DFT results

Task: estimate the r²SCAN result for neutral Sn on the Ta site in Ti3TaSn2 (space group P-3m1, #164) (supercell size: 54 atoms).
Answer: density of states within about 0.4 eV of the Fermi level 0.777 states/eV per atom

Q: What does r²SCAN give for an Ag-on-Cu substitution in IrCuIn4 (space group Fmmm, #69) (1 out of 4)?
A: The density of states within about 0.4 eV of the Fermi level is 0.483 states/eV per atom.

Task: estimate the LDA result for a Ge-on-Sn substitution in Cu3Au-type Ni3Sn (1 out of 8).
Answer: density of states within about 0.4 eV of the Fermi level 0.874 states/eV per atom

Q: What does TM give for neutral Sn on the Pt site in NbSnPt2S8 (space group C2/m, #12) (supercell size: 24 atoms) (remark: doubtful: the cells may differ in a second way, such as a distortion that only some of them made, so their differences needn't come from the stated change)?
A: The density of states within about 0.4 eV of the Fermi level is 0.201 states/eV per atom.

Q: What does MS-PBEl give for a neutral Ag vacancy (site 2 of 2) in VPd12Ag3 (space group P4/mmm) (32-atom cell)?
A: The density of states within about 0.4 eV of the Fermi level is 0.977 states/eV per atom.

Task: estimate the r²SCAN result for a H-on-O substitution (next to 2 Nb and 1 V) in VNbO4 (space group P-421m, #113) (x_H = 12.5%).
Answer: density of states within about 0.4 eV of the Fermi level 0.242 states/eV per atom, spin polarisation near the Fermi level 97.09 %, net spin moment of the cell 5 μB and largest spin moment on one atom 2.123 μB

Q: What does vdW-DF3-opt2 give for Y3InN2 (space group P63/mmc)?
A: The density of states within about 0.4 eV of the Fermi level is 0.411 states/eV per atom.

Task: estimate the r2SCAN+rVV10 result for a neutral missing O atom (next to 2 Fe) in LiSr4Fe3O12 (space group Im-3m, #229) (supercell size: 40 atoms).
Answer: density of states within about 0.4 eV of the Fermi level 0.205 states/eV per atom, spin polarisation near the Fermi level 0.57 % and largest spin moment on one atom 2.733 μB

Q: What does HSE06 give for PuP (plutonium monophosphide) (space group Fm-3m, #225)?
A: The density of states within about 0.4 eV of the Fermi level is 1.069 states/eV per atom, the spin polarisation near the Fermi level is 96.94 % and the largest spin moment on one atom is 4.660 μB.
In experiments on it, the ordered moment is 0.77 μB (NaCl type, for Pu, neutron diffraction).

Q: What does SG4 give for As substituting for Ge in Pd7AlGe2 (space group I4/mmm) (1 in 6)?
A: The density of states within about 0.4 eV of the Fermi level is 0.325 states/eV per atom.

Task: estimate the GAM result for Rh2PdZn3 (space group P4/mmm, #123).
Answer: density of states within about 0.4 eV of the Fermi level 0.520 states/eV per atom

Q: What does PBEsol give for a Na-on-Pt substitution (site 3 of 3) in tetragonal Pt3Al (space group P4/mbm, #127) (x_Na = 4.17%)?
A: The density of states within about 0.4 eV of the Fermi level is 0.488 states/eV per atom.

Q: What does PBEsol give for a Lu-on-La substitution (next to 10 Mg and 3 Pd) in Mg4La2PtPd (space group Amm2, #38) (1 out of 6)?
A: The density of states within about 0.4 eV of the Fermi level is 0.566 states/eV per atom.

Task: estimate the SCAN+rVV10 result for TiZnIn2 (space group P4/mmm).
Answer: density of states within about 0.4 eV of the Fermi level 0.356 states/eV per atom

Task: estimate the HSEsol result for Pd2Au2Bi (space group P4/mbm, #127).
Answer: density of states within about 0.4 eV of the Fermi level 0.349 states/eV per atom

Q: What does optB88-vdW give for a Nb-on-Sc substitution in ScZr3Ru4 (space group R-3m, #166) (1 out of 4)?
A: The density of states within about 0.4 eV of the Fermi level is 0.342 states/eV per atom.